Simulation summary

Li2PtF6 (P-31m) was studied in r²SCAN+rVV10, where its net moment equals 0.00 μB per atom.
Within HSE06, monoclinic vanadium tribromide (#15) is found to have a net moment of 0.00 μB per atom.
monoclinic TlMgPS₄ (#12) was studied in r²SCAN+rVV10, where its net moment equals 0.00 μB per atom.
orthorhombic Y₃Au₄Ge₄ (#71) was studied in r2SCAN, where its net moment equals 0.00 μB per atom.